| compound | space group | case | functional | remark | result |
|---|---|---|---|---|---|
| AlGaN2 | R3m, No. 160 | 1/1 SL | PET-MAD-S 1.6 (machine-learned potential) | - | elastic Debye temperature 753.8 K |
| NiMoAs2 | P6_3/mmc, No. 194 | - | MACE-MPA-0 (machine-learned potential) | - | volume 15 Å³ per atom |
| Cs2CaMgSb2 | P-4m2 | - | GGA-PBEsol | doubtful | mean electronic relative permittivity 7.212; long-wavelength refractive index (mean over directions) 2.686 |
| Ta6FeRu | Amm2 | 1 + 1 superlattice | PET-OMat-S (machine-learned potential) | - | volume 17 Å³ per atom |
| CsNaZn2AsP | Pm, No. 6 | 2/2 SL | GGA-PBEsol | - | mean electron effective mass 0.08 electron masses |
| Co3Ni3Pt2 | Pmmn, No. 59 | 2/2 SL | MACE-MPA-0 (machine-learned potential) | - | bulk modulus 220 GPa |
| Nd2InAl | P4/mmm | - | PBEsol+U | - | density of states within about 0.4 eV of the Fermi level 0.892 states/eV per atom; spin polarisation near the Fermi level 23.05 %; largest spin moment on one atom 3.859 μB |
| CoInSn | P4/mbm, No. 127 | 1/1 SL | HISS | - | volume 18 Å³ per atom |
| SrZnPF | P4/nmm, No. 129 | - | DD-r²SCANH | - | onset of strong absorption (10 per μm) 3.810 eV; reflectance at 589 nm 20.29 %; refractive index at 589 nm 2.639; extinction coefficient at 589 nm 0.000; refractive index at 193 nm 1.909; extinction coefficient at 193 nm 2.891 |
| Sc2Co3Ir3B4 | P6/mmm | 1 + 1 superlattice | PET-OMat-S (machine-learned potential) | - | volume 12 Å³ per atom |
| La2FeRuGe2 | P2_1/m, No. 11 | 2/2 SL | GGA-PBEsol | - | elastic Debye temperature 263.0 K |
| VWBC | Pmm2, No. 25 | 2/2 SL | GGA-PBEsol | - | formation energy -0.2 eV per atom |